amorphous InGaZnO4 of low density (4.75 g/cm³), H atom (of a hydroxyl; nearest O at 0.969 and 2.69 Å; its O has Ga at 1.96 Å (which has 4 O), In at 2.23 Å (5 O), Zn at 2.25 Å (4 O)) at interstitial H (charge -1; as a hydroxyl; nearest metals Ga at 2.4 Å, Zn at 2.6 Å, In at 2.6 Å, Ga at 3.0 Å and Ga at 3.1 Å) by r2SCAN (remark: such values missed their lab check, which had only other elements; a learned potential made the glass; metals trap two of the electrons, and in HSE06 such forms are almost never as stable as charge +1; includes a lasting rearrangement of the glass) => quadrupole coupling C_Q of ²H 0.293 MHz, field-gradient asymmetry η 0.07